[PBE+U] monoclinic CsCoPO4 (P2_1, monoclinic): largest local magnetic moment (spin contribution) = 2.710 Bohr magnetons
[PBE] MoMn3Cu2C (Fd-3m): largest local magnetic moment (spin contribution) = 2.480 Bohr magnetons